Calculated properties

LAK on r2SCAN geometries predicts that an O atom (bonded to 3 In and 1 Ga at 1.90 to 2.56 Å) in amorphous InGaZnO4 (cooled at 270 K/ps) (defect-free, quenched sample 2) (remark: such values missed their lab check; a learned potential made the glass) has a quadrupole coupling C_Q of ¹⁷O of 3.44 MHz.